NdYb2Ag2 in #127, face: (0 0 1) / r²SCAN / proportion of the equilibrium crystal habit covered by {001} faces 7 %
Na2CdOsN4 in I-42m, face: (0 0 1) / r²SCAN / proportion of the equilibrium crystal habit covered by {001} faces 6 %
PrRuSi in #129, face: (0 0 1) / r²SCAN / proportion of the equilibrium crystal habit covered by {001} faces 53 %
AlF3 in #148, face: (0 0 1) / r²SCAN / proportion of the equilibrium crystal habit covered by {001} faces 12 %
CsOs2As2 in #139, face: (0 0 1) / r²SCAN / proportion of the equilibrium crystal habit covered by {001} faces 54 %
Mn2FeB2 in #127 / r²SCAN / proportion of the equilibrium crystal habit covered by {001} faces 4 %
Nb5Ge2P in #140, face: (0 0 1) / r²SCAN / proportion of the equilibrium crystal habit covered by {001} faces 2 %
Ta2HS in #129, face: (0 0 1) / r2SCAN+rVV10 / proportion of the equilibrium crystal habit covered by {001} faces 61 %
NaLa5S8 in #82, face: (0 0 1) / r2SCAN+rVV10 / proportion of the equilibrium crystal habit covered by {001} faces 4 %
Ho5Os4Ge10 in #127 / r²SCAN / proportion of the equilibrium crystal habit covered by {001} faces 1 %
YPt2B2C in #139 / r²SCAN / proportion of the equilibrium crystal habit covered by {001} faces 8 %
Be4AsPI2 in I-42m, face: (0 0 1) / r2SCAN+rVV10 (remark: with most of the surface rearranged) / proportion of the equilibrium crystal habit covered by {001} faces 28 %